DFT results

At the scalar-relativistic LDA level, a pair of neutral V and Ba atoms in vacuum (lowest state found, referenced to the free atoms) (remark: not checked against measurements) shows an interaction energy (2.2 Å apart) of -1.287 eV and an interaction energy (2.4 Å apart) of -1.787 eV.

At the scalar-relativistic Hartree-Fock level, an isolated pair of neutral S and Ge atoms (lowest electronic state found, relative to the separate atoms) (remark: not checked against measurements) shows an interaction energy (0.5 Å apart) of 1017.7 eV, an interaction energy (0.6 Å apart) of 563.6 eV, an interaction energy (0.7 Å apart) of 320.0 eV, an interaction energy (0.8 Å apart) of 193.6 eV, an interaction energy (0.9 Å apart) of 123.6 eV and an interaction energy (1 Å apart) of 81.08 eV.

At the scalar-relativistic LDA level, a pair of neutral Sn and Pt atoms in vacuum (lowest state found, referenced to the free atoms) (remark: not checked against measurements) shows an interaction energy (0.9 Å apart) of 487.0 eV and an interaction energy (1 Å apart) of 307.2 eV.

At the scalar-relativistic CCSD(T) level, a pair of neutral Be and Cs atoms in vacuum (lowest state found, referenced to the free atoms) (remark: not checked against measurements) shows an interaction energy (0.125 Å apart) of 10003.0 eV, an interaction energy (0.15 Å apart) of 7310.6 eV, an interaction energy (0.2 Å apart) of 4297.0 eV, an interaction energy (0.25 Å apart) of 2697.6 eV, an interaction energy (0.3 Å apart) of 1786.2 eV and an interaction energy (0.35 Å apart) of 1245.8 eV.

At the scalar-relativistic PBE0 level, a pair of neutral Sb and Ta atoms in vacuum (lowest state found, referenced to the free atoms) (remark: not checked against measurements; lacks spin-orbit coupling, which matters here) shows an interaction energy (1.8 Å apart) of 8.228 eV, an interaction energy (2 Å apart) of 1.094 eV, an interaction energy (2.2 Å apart) of -1.864 eV and an interaction energy (2.4 Å apart) of -2.760 eV.

At the scalar-relativistic ωB97M-V level, a pair of neutral Ca and Cr atoms in vacuum (lowest state found, referenced to the free atoms) (remark: not checked against measurements) shows an interaction energy (0.5 Å apart) of 938.5 eV, an interaction energy (0.6 Å apart) of 537.7 eV, an interaction energy (0.7 Å apart) of 296.4 eV, an interaction energy (0.8 Å apart) of 172.6 eV, an interaction energy (0.9 Å apart) of 110.4 eV and an interaction energy (1 Å apart) of 71.07 eV.

At the scalar-relativistic PBE0 level, an isolated pair of neutral N and K atoms (lowest electronic state found, relative to the separate atoms) (remark: not checked against measurements) shows an interaction energy (0.35 Å apart) of 893.2 eV, an interaction energy (0.4 Å apart) of 646.2 eV, an interaction energy (0.45 Å apart) of 484.3 eV, an interaction energy (0.5 Å apart) of 371.9 eV, an interaction energy (0.6 Å apart) of 220.3 eV and an interaction energy (0.7 Å apart) of 126.1 eV.

According to scalar-relativistic LDA, a pair of neutral Ga and Br atoms in vacuum (lowest state found, referenced to the free atoms) (remark: not checked against measurements) has an interaction energy (0.25 Å apart) of 10964.8 eV, an interaction energy (0.3 Å apart) of 7146.1 eV, an interaction energy (0.35 Å apart) of 4735.4 eV, an interaction energy (0.4 Å apart) of 3291.0 eV, an interaction energy (0.45 Å apart) of 2359.7 eV and an interaction energy (0.5 Å apart) of 1715.4 eV.

According to scalar-relativistic MP2, a pair of neutral Ne and La atoms in vacuum (lowest state found, referenced to the free atoms) (remark: not checked against measurements; less sure, as one determinant describes the pair poorly) has an interaction energy (1.3 Å apart) of 28.03 eV.

According to scalar-relativistic PBE0, an isolated pair of neutral Be and Na atoms (lowest electronic state found, relative to the separate atoms) (remark: not checked against measurements) has an interaction energy (2 Å apart) of 0.935 eV, an interaction energy (2.2 Å apart) of 0.258 eV, an interaction energy (2.4 Å apart) of -0.115 eV and an interaction energy (2.6 Å apart) of -0.296 eV.

At the scalar-relativistic PBE0 level, an isolated pair of neutral Ne and Ba atoms (lowest electronic state found, relative to the separate atoms) (remark: not checked against measurements) shows an interaction energy (0.2 Å apart) of 9813.8 eV, an interaction energy (0.25 Å apart) of 6043.0 eV, an interaction energy (0.3 Å apart) of 4012.1 eV, an interaction energy (0.4 Å apart) of 1978.6 eV, an interaction energy (0.45 Å apart) of 1428.7 eV and an interaction energy (0.5 Å apart) of 1056.7 eV.

According to scalar-relativistic CCSD(T), a pair of neutral B and Sn atoms in vacuum (lowest state found, referenced to the free atoms) (remark: not checked against measurements) has an interaction energy (0.4 Å apart) of 993.9 eV, an interaction energy (0.45 Å apart) of 737.3 eV, an interaction energy (0.5 Å apart) of 557.4 eV, an interaction energy (0.6 Å apart) of 321.0 eV, an interaction energy (0.7 Å apart) of 188.4 eV and an interaction energy (0.8 Å apart) of 114.6 eV.

According to scalar-relativistic ωB97M-V, a pair of neutral He and B atoms in vacuum (lowest state found, referenced to the free atoms) (remark: not checked against measurements) has an interaction energy (2 Å apart) of 0.240 eV, an interaction energy (2.2 Å apart) of 0.121 eV, an interaction energy (2.4 Å apart) of 0.056 eV and an interaction energy (2.6 Å apart) of 0.023 eV.

At the scalar-relativistic CCSD(T) level, a pair of neutral S and Sc atoms in vacuum (lowest state found, referenced to the free atoms) (remark: not checked against measurements) shows an interaction energy (0.45 Å apart) of 1018.8 eV, an interaction energy (0.5 Å apart) of 766.2 eV, an interaction energy (0.6 Å apart) of 464.5 eV, an interaction energy (0.7 Å apart) of 301.6 eV, an interaction energy (0.8 Å apart) of 194.4 eV and an interaction energy (0.9 Å apart) of 121.4 eV.

According to scalar-relativistic CCSD(T), an isolated pair of neutral F and Cu atoms (lowest electronic state found, relative to the separate atoms) (remark: not checked against measurements) has an interaction energy (0.15 Å apart) of 8901.4 eV, an interaction energy (0.2 Å apart) of 5043.8 eV, an interaction energy (0.25 Å apart) of 3157.1 eV, an interaction energy (0.3 Å apart) of 2129.3 eV, an interaction energy (0.35 Å apart) of 1450.3 eV and an interaction energy (0.4 Å apart) of 988.9 eV.

At the scalar-relativistic CCSD(T) level, a pair of neutral Cd and Ta atoms in vacuum (lowest state found, referenced to the free atoms) (remark: not checked against measurements; lacks spin-orbit coupling, which matters here) shows an interaction energy (1.8 Å apart) of 10.23 eV, an interaction energy (2 Å apart) of 4.848 eV, an interaction energy (2.2 Å apart) of 2.099 eV, an interaction energy (2.4 Å apart) of 0.757 eV, an interaction energy (2.6 Å apart) of 0.136 eV and an interaction energy (2.8 Å apart) of -0.116 eV.

According to scalar-relativistic MP2, an isolated pair of neutral Y and In atoms (lowest electronic state found, relative to the separate atoms) (remark: not checked against measurements) has an interaction energy (0.9 Å apart) of 351.9 eV, an interaction energy (1 Å apart) of 223.9 eV, an interaction energy (1.1 Å apart) of 147.3 eV, an interaction energy (1.2 Å apart) of 99.36 eV, an interaction energy (1.3 Å apart) of 67.79 eV and an interaction energy (1.4 Å apart) of 46.50 eV.

At the scalar-relativistic Hartree-Fock level, a pair of neutral Li and W atoms in vacuum (lowest state found, referenced to the free atoms) (remark: not checked against measurements; lacks spin-orbit coupling, which matters here) shows an interaction energy (2.2 Å apart) of 0.528 eV.

At the scalar-relativistic Hartree-Fock level, a pair of neutral K and Pd atoms in vacuum (lowest state found, referenced to the free atoms) (remark: not checked against measurements) shows an interaction energy (2 Å apart) of 1.988 eV and an interaction energy (2.2 Å apart) of 0.902 eV.

At the scalar-relativistic LDA level, an isolated pair of neutral Fe and Nb atoms (lowest electronic state found, relative to the separate atoms) (remark: not checked against measurements) shows an interaction energy (1.2 Å apart) of 25.85 eV, an interaction energy (1.3 Å apart) of 11.40 eV, an interaction energy (1.4 Å apart) of 2.940 eV, an interaction energy (1.5 Å apart) of -1.754 eV, an interaction energy (1.6 Å apart) of -4.203 eV and an interaction energy (1.8 Å apart) of -5.567 eV.

At the scalar-relativistic Hartree-Fock level, a pair of neutral Cl and K atoms in vacuum (lowest state found, referenced to the free atoms) (remark: not checked against measurements) shows an interaction energy (1.6 Å apart) of 11.67 eV, an interaction energy (1.8 Å apart) of 4.319 eV, an interaction energy (2 Å apart) of 0.242 eV and an interaction energy (2.2 Å apart) of -1.851 eV.

According to scalar-relativistic Hartree-Fock, a pair of neutral He and F atoms in vacuum (lowest state found, referenced to the free atoms) (remark: not checked against measurements) has an interaction energy (1.2 Å apart) of 2.977 eV, an interaction energy (1.3 Å apart) of 2.008 eV, an interaction energy (1.4 Å apart) of 1.343 eV, an interaction energy (1.5 Å apart) of 0.891 eV, an interaction energy (1.6 Å apart) of 0.587 eV and an interaction energy (1.8 Å apart) of 0.250 eV.

At the scalar-relativistic MP2 level, an isolated pair of neutral Be and Cl atoms (lowest electronic state found, relative to the separate atoms) (remark: not checked against measurements) shows an interaction energy (0.07 Å apart) of 8843.6 eV, an interaction energy (0.1 Å apart) of 5260.5 eV, an interaction energy (0.125 Å apart) of 3707.6 eV, an interaction energy (0.15 Å apart) of 2751.5 eV, an interaction energy (0.2 Å apart) of 1685.2 eV and an interaction energy (0.25 Å apart) of 1119.1 eV.

At the scalar-relativistic MP2 level, a pair of neutral F and Ta atoms in vacuum (lowest state found, referenced to the free atoms) (remark: not checked against measurements) shows an interaction energy (0.5 Å apart) of 947.1 eV, an interaction energy (0.6 Å apart) of 512.3 eV and an interaction energy (0.7 Å apart) of 282.6 eV.